Calculated properties

- palladium ditelluride(111) slab in No. 205, d_slab = 7.6 Å: DFT (r2SCAN) surface energy 0.5 J/m²
- tetragonal zirconium trialuminide(100) slab, d_slab = 8.0 Å: DFT-LDA (remark: doubtful: it includes the strain energy of another functional's geometry) surface energy 2.0 J/m²
- CrZrN2 in P4/mmm, (110) surface, 8.8 Å film: DFT (PBEsol) surface energy 1.3 J/m²
- B20 cobalt monosilicide(001) slab, d_slab = 4.4 Å: DFT (PBE) surface energy 1.9 J/m²
- zinc-blende iron mononitride(110) slab, d_slab = 4.4 Å: RPBE (remark: doubtful: it includes the strain energy of another functional's geometry) surface energy 1.7 J/m²
- Hf2TiN3 in Immm, (001) surface, 14.0 Å film: MACE-MPA-0 (machine-learned potential) surface energy 2.5 J/m²
- calcium silver arsenide CaAgAs in No. 194, (11-20) facet, d_slab = 6.6 Å: DFT (PBEsol) surface energy 1.0 J/m²
- MgPb intermetallic in No. 166, (10-10) facet, d_slab = 9.3 Å: DFT (r2SCAN) surface energy 0.5 J/m²
- PbCrO4 in Cmmm, (010) surface, 13.4 Å film: PET-OMat-S (machine-learned potential) surface energy 0.4 J/m²
- Ga2Te3 in Cc, (010) surface, 12.9 Å film: DFT (PBE) surface energy 0.3 J/m²
- titanium vanadium carbide TiVC₂ in No. 166, (10-10) facet, d_slab = 3.5 Å: PET-OMat-S (machine-learned potential) surface energy 2.8 J/m²
- Al₄GeO₈(001) slab in No. 12, d_slab = 22.8 Å: PBE+D3 (remark: doubtful: it includes the strain energy of another functional's geometry) surface energy 2.0 J/m²
- hexagonal copper(II) sulfide(0001) slab, d_slab = 22.0 Å: DFT (PBE) surface energy 0.6 J/m²
- Mg₃Lu intermetallic in No. 221, (111) facet, d_slab = 10.4 Å: DFT-LDA surface energy 0.9 J/m²
- half-Heusler LuPtBi in F-43m, (110) surface, 9.2 Å film: PET-OMat-S (machine-learned potential) surface energy 0.9 J/m²
- ordered PbSe₀.₂Te₀.₈(100) slab in No. 12, d_slab = 6.6 Å: DFT (PBE) surface energy 0.4 J/m²